{"formula": "Mo5Sc", "sg": "P4/mmm", "xc": "SOGGA", "electronic density of states near the Fermi level (within about 0.4 eV) [states/eV per atom]": 0.779}
{"formula": "AlBa2Te4", "sg": "P21/m", "xc": "HSE06", "electronic density of states near the Fermi level (within about 0.4 eV) [states/eV per atom]": 0.061}